Na2Yb2B2TeO10 (P21/c) by r²SCAN → electron mass 9° off the a-axis 21 m0, electron effective mass at 9° from the normal to the ab plane 41 m0
Au4Ga3Sn3 (P3m1) by r²SCAN → imaginary part of the dielectric constant due to interband transitions at 3 eV 9.6, imaginary part of the dielectric constant due to interband transitions at 5 eV 4.4
orthorhombic Al$_{2}$B$_{24}$C (Pnn2) by r²SCAN → ΔH$_{f}$ 0.0 eV/atom
orthorhombic Sr$_{2}$Pd$_{5}$As$_{3}$ (Ibam) by r²SCAN → Pd–As nearest-neighbor distance 2.46 angstrom, Sr–Pd nearest-neighbor distance 3.25 angstrom